Simulation summary

NaCoRuCl₆ [C2, no. 5]
functional: r2SCAN+U
one-dimensional r.m.s. amplitude of vibration of sodium atoms at 298 K: 0.158 Å
one-dimensional r.m.s. amplitude of vibration of cobalt atoms at 298 K: 0.124 Å
one-dimensional r.m.s. amplitude of vibration of ruthenium atoms at 298 K: 0.108 Å
one-dimensional r.m.s. amplitude of vibration of chlorine atoms at 298 K: 0.138 Å

CaAgAs [P6̄2m, no. 189]
functional: r2SCAN
one-dimensional r.m.s. amplitude of vibration of calcium atoms at 298 K: 0.093 Å
one-dimensional r.m.s. amplitude of vibration of silver atoms at 298 K: 0.116 Å
one-dimensional r.m.s. amplitude of vibration of arsenic atoms at 298 K: 0.086 Å

Ba3InSe4Br [I4/mcm]
functional: r2SCAN+rVV10
one-dimensional r.m.s. amplitude of vibration of barium atoms at 298 K: 0.123 Å
one-dimensional r.m.s. amplitude of vibration of indium atoms at 298 K: 0.104 Å
one-dimensional r.m.s. amplitude of vibration of selenium atoms at 298 K: 0.126 Å
one-dimensional r.m.s. amplitude of vibration of bromine atoms at 298 K: 0.156 Å

Sr2MnPdO6 [R-3]
functional: r2SCAN+U
one-dimensional r.m.s. amplitude of vibration of strontium atoms at 298 K: 0.077 Å
one-dimensional r.m.s. amplitude of vibration of manganese atoms at 298 K: 0.056 Å
one-dimensional r.m.s. amplitude of vibration of palladium atoms at 298 K: 0.050 Å
one-dimensional r.m.s. amplitude of vibration of oxygen atoms at 298 K: 0.094 Å

Li₂VF₆ [P4₂/mnm, no. 136]
functional: r2SCAN+U
one-dimensional r.m.s. amplitude of vibration of lithium atoms at 298 K: 0.127 Å
one-dimensional r.m.s. amplitude of vibration of vanadium atoms at 298 K: 0.079 Å
one-dimensional r.m.s. amplitude of vibration of fluorine atoms at 298 K: 0.109 Å

TlNdMo₂O₈ [P4/nnc, no. 126]
functional: r2SCAN
one-dimensional r.m.s. amplitude of vibration of thallium atoms at 298 K: 0.169 Å
one-dimensional r.m.s. amplitude of vibration of neodymium atoms at 298 K: 0.080 Å
one-dimensional r.m.s. amplitude of vibration of molybdenum atoms at 298 K: 0.084 Å
one-dimensional r.m.s. amplitude of vibration of oxygen atoms at 298 K: 0.113 Å

CuSb₂Xe₄F₂₀ [I4̄, no. 82]
functional: r2SCAN+rVV10
one-dimensional r.m.s. amplitude of vibration of copper atoms at 298 K: 0.132 Å
one-dimensional r.m.s. amplitude of vibration of antimony atoms at 298 K: 0.163 Å
one-dimensional r.m.s. amplitude of vibration of xenon atoms at 298 K: 0.150 Å
one-dimensional r.m.s. amplitude of vibration of fluorine atoms at 298 K: 0.220 Å

Cu3Au-type VPt₃
functional: r2SCAN
one-dimensional r.m.s. amplitude of vibration of vanadium atoms at 298 K: 0.065 Å
one-dimensional r.m.s. amplitude of vibration of platinum atoms at 298 K: 0.059 Å

Rb₃Nb(O₂)₄ (rubidium tetraperoxoniobate) [I4̄2m, no. 121]
functional: r2SCAN
one-dimensional r.m.s. amplitude of vibration of rubidium atoms at 298 K: 0.161 Å
one-dimensional r.m.s. amplitude of vibration of niobium atoms at 298 K: 0.101 Å
one-dimensional r.m.s. amplitude of vibration of oxygen atoms at 298 K: 0.143 Å

Ca₂BN₂Cl [Pnma, no. 62]
functional: r2SCAN
one-dimensional r.m.s. amplitude of vibration of calcium atoms at 298 K: 0.095 Å
one-dimensional r.m.s. amplitude of vibration of boron atoms at 298 K: 0.091 Å
one-dimensional r.m.s. amplitude of vibration of nitrogen atoms at 298 K: 0.099 Å
one-dimensional r.m.s. amplitude of vibration of chlorine atoms at 298 K: 0.107 Å

ScGaS3 [Pnma]
functional: r2SCAN
one-dimensional r.m.s. amplitude of vibration of scandium atoms at 298 K: 0.104 Å
one-dimensional r.m.s. amplitude of vibration of gallium atoms at 298 K: 0.108 Å
one-dimensional r.m.s. amplitude of vibration of sulfur atoms at 298 K: 0.104 Å

NaYSiS₄ [P2₁, no. 4]
functional: r2SCAN
one-dimensional r.m.s. amplitude of vibration of sodium atoms at 298 K: 0.208 Å
one-dimensional r.m.s. amplitude of vibration of yttrium atoms at 298 K: 0.106 Å
one-dimensional r.m.s. amplitude of vibration of silicon atoms at 298 K: 0.103 Å
one-dimensional r.m.s. amplitude of vibration of sulfur atoms at 298 K: 0.117 Å

YSc5N6 [C2/m]
functional: r2SCAN
one-dimensional r.m.s. amplitude of vibration of yttrium atoms at 298 K: 0.052 Å
one-dimensional r.m.s. amplitude of vibration of scandium atoms at 298 K: 0.059 Å
one-dimensional r.m.s. amplitude of vibration of nitrogen atoms at 298 K: 0.064 Å

ordered Ga₀.₇₅Al₀.₂₅P [P4̄3m, no. 215]
functional: r2SCAN
one-dimensional r.m.s. amplitude of vibration of gallium atoms at 298 K: 0.082 Å
one-dimensional r.m.s. amplitude of vibration of aluminum atoms at 298 K: 0.082 Å
one-dimensional r.m.s. amplitude of vibration of phosphorus atoms at 298 K: 0.077 Å

Cs2MoCl6 [Fm-3m]
functional: r2SCAN+U+rVV10
one-dimensional r.m.s. amplitude of vibration of cesium atoms at 298 K: 0.162 Å
one-dimensional r.m.s. amplitude of vibration of molybdenum atoms at 298 K: 0.137 Å
one-dimensional r.m.s. amplitude of vibration of chlorine atoms at 298 K: 0.161 Å

SrAl₂P₂ [P6₃/mmc, no. 194]
functional: r2SCAN
one-dimensional r.m.s. amplitude of vibration of strontium atoms at 298 K: 0.087 Å
one-dimensional r.m.s. amplitude of vibration of aluminum atoms at 298 K: 0.087 Å
one-dimensional r.m.s. amplitude of vibration of phosphorus atoms at 298 K: 0.082 Å